{"compound": "germanium diselenide (GeSe2)", "space_group": "No. 141", "method": "DFT-PBEsol", "density [g/cm3]": 6.098, "⟨d_NN⟩ [angstrom]": 2.632, "cell parameter a [angstrom]": 5.426, "c-axis lattice parameter [angstrom]": 8.530, "mean Se-site bond distance (CN = 3) [angstrom]": 2.717, "expt.": "GeSe2 (layered, α-GeS2 type, P21/c): density = 4.39 g/cm³"}
{"compound": "AlTlCu2Se3S", "space_group": "No. 1", "method": "DFT-r2SCAN", "density [g/cm3]": 5.735, "⟨d_NN⟩ [angstrom]": 2.371, "cell parameter a [angstrom]": 5.663, "b-axis lattice constant [angstrom]": 5.663, "c-axis lattice parameter [angstrom]": 6.915, "Se–neighbour distance averaged over the 4 closest atoms [angstrom]": 2.492}